DFT results

- ZrSiC2 in R3m, #160, (11-20) facet, 4.9 Å thick layer: hybrid DFT (HSE06) valence band maximum below the vacuum level 3.84 eV
- rock-salt SrTe in Fm-3m, (110) surface, 7.0 Å film: HSE06@PBE valence band maximum below the vacuum level 4.22 eV